Computed values

## tetragonal Ir2HfGa [I4/mmm]
DFT (PBEsol) results
bulk elastic modulus: 239 GPa

## trigonal V2WO6 [P321]
r²SCAN+U results
bulk elastic modulus: 197 GPa

## orthorhombic TaW2B [Cmcm]
DFT (PBEsol) results
bulk elastic modulus: 314 GPa

## hexagonal CaTaB4 [P6/mmm]
DFT (r2SCAN) results
bulk elastic modulus: 200 GPa